Calculated properties

Compound, Space group, System, Method, Remark, Surface energy [J/m2]
CaCuGe2O6, C2/c, (20-1) surface, r2SCAN+U+rVV10, perhaps lowered by a distortion, 1.3
Zr₃GeC₂(101̄1) slab, #194, -, DFT (r2SCAN), -, 2.1
AgCdBeAlS₄(110) slab, #82, -, r2SCAN+rVV10, -, 0.7
AgMoO3, Pm-3m, (221) surface, DFT (r2SCAN), perhaps lowered by a distortion, 1.1